Computed values

When SnY6Sb5 (C2/m, monoclinic) is calculated with r2SCAN+rVV10, the main component V_zz of the EFG tensor at Sn is 1.57 ×10²¹ V/m² and the asymmetry parameter of the electric field gradient at Sn is 0.03.
When Ir2CuO6 (P42/mnm, tetragonal) is calculated with r2SCAN+U, the main component V_zz of the EFG tensor at Cu is 15.4 ×10²¹ V/m², the asymmetry parameter of the electric field gradient at Cu is 0.08, the absolute value of eQV_zz/h at the copper nucleus is 82.1 MHz and the position of the highest-frequency peak in the copper NQR spectrum is 41.1 MHz.
When GaZnLa2 (P4/mmm, tetragonal) is calculated with DFT-r2SCAN, the main component V_zz of the EFG tensor at La is -2.54 ×10²¹ V/m², the asymmetry parameter of the electric field gradient at La is 0.00, the absolute value of eQV_zz/h at the lanthanum nucleus is 12.6 MHz, the position of the highest-frequency peak in the lanthanum NQR spectrum is 2.71 MHz, the main component V_zz of the EFG tensor at Zn is 1.18 ×10²¹ V/m² and the asymmetry parameter of the electric field gradient at Zn is 0.00.
When Bi4Au3AgBa2 (P-4m2, tetragonal) is calculated with r2SCAN+rVV10, the main component V_zz of the EFG tensor at Ba is 1.83 ×10²¹ V/m², the asymmetry parameter of the electric field gradient at Ba is 0.13, the absolute value of eQV_zz/h at the barium nucleus is 10.4 MHz, the position of the highest-frequency peak in the barium NQR spectrum is 5.23 MHz, the main component V_zz of the EFG tensor at Ag is -2.07 ×10²¹ V/m² and the asymmetry parameter of the electric field gradient at Ag is 0.00.
We ran r2SCAN+U on Gd2Cu(SeO3)4 (P21/c) and found that its main component V_zz of the EFG tensor at Gd is 13.7 ×10²¹ V/m², its asymmetry parameter of the electric field gradient at Gd is 0.39, its absolute value of eQV_zz/h at the gadolinium nucleus is 422 MHz, its position of the highest-frequency peak in the gadolinium NQR spectrum is 216 MHz, its main component V_zz of the EFG tensor at Cu is -8.05 ×10²¹ V/m² and its asymmetry parameter of the electric field gradient at Cu is 0.15.
We ran r2SCAN+rVV10 on K2AsH (Cmcm, orthorhombic) and found that its main component V_zz of the EFG tensor at K is -0.34 ×10²¹ V/m², its asymmetry parameter of the electric field gradient at K is 0.41, its absolute value of eQV_zz/h at the potassium nucleus is 0.498 MHz, its position of the highest-frequency peak in the potassium NQR spectrum is 0.256 MHz, its main component V_zz of the EFG tensor at As is 28.7 ×10²¹ V/m² and its asymmetry parameter of the electric field gradient at As is 0.00.
When Hf2YP3 (P-3m1, trigonal) is calculated with DFT-r2SCAN, the main component V_zz of the EFG tensor at Y is 0.67 ×10²¹ V/m², the asymmetry parameter of the electric field gradient at Y is 0.00, the main component V_zz of the EFG tensor at Hf is -1.99 ×10²¹ V/m², the asymmetry parameter of the electric field gradient at Hf is 0.00, the absolute value of eQV_zz/h at the hafnium nucleus is 162 MHz and the position of the highest-frequency peak in the hafnium NQR spectrum is 34.7 MHz.
When Pt2BiTe3 (P-3m1, trigonal) is calculated with r2SCAN+rVV10, the main component V_zz of the EFG tensor at Bi is 24.0 ×10²¹ V/m², the asymmetry parameter of the electric field gradient at Bi is 0.00, the absolute value of eQV_zz/h at the bismuth nucleus is 245 MHz, the position of the highest-frequency peak in the bismuth NQR spectrum is 40.8 MHz, the main component V_zz of the EFG tensor at Te is -4.65 ×10²¹ V/m² and the asymmetry parameter of the electric field gradient at Te is 0.32.